| crystal | system | theory | remark | result |
|---|---|---|---|---|
| wurtzite BeO | gold interstitial | hybrid DFT (HSE06) | a lower state may be missing; the carriers may be the host's own; a charge may not be stable; this method missed its lab check on levels | zero phonon line (hole capture at charge 0) 5.88 eV; relaxation energy (hole capture at charge 0) 1.35 eV; emission peak if radiative (hole capture at charge 0) 4.53 eV; emission width at 300 K (hole capture at charge 0) 0.83 eV |
| Bi substituting for Ti in amorphous Ti47N33O20 | averaged over sites | DFT (r2SCAN) | not checked against measurements; a learned potential made the glass; only 1 site gave a value; sites were chosen for an easy hop of the host's atom | activation energy of the vacancy hop relative to Ti's own (barrier difference less binding) -0.58 eV |
| superlattice of alternating rutile TiO2 and SnO2 layers in the (101) orientation | repeated bilayer of 3 and 1 cation planes, free of stress, P21/c structure, ideal rutile basis, constant-strain monodomain values at 0 K | DFT (LDA) | the same calculation in r2SCAN+rVV10 missed its lab check; the rutile cell can't hold a distortion that may lower it; functionals disagree on whether it's polar; undoped rutile TiO2 comes out much too soft | mean static permittivity 91.1; static permittivity normal to the layers 42.2; static permittivity along a 107; static permittivity along b 85.9; static permittivity along c 80.4 |
| the gas-phase insertion SnCl2 + SiF2 → Sn(SiClF2)Cl | - | ωB97M-V//ωB97X-D3(BJ) | - | reaction enthalpy at 298 K -82.6 kJ/mol; Gibbs energy of reaction at 100 °C and 1 bar -23.9 kJ/mol; Gibbs energy of reaction at 200 °C and 1 bar -7.3 kJ/mol; Gibbs energy of reaction at 300 °C and 1 bar 9.2 kJ/mol; Gibbs energy of reaction at 400 °C and 1 bar 25.7 kJ/mol |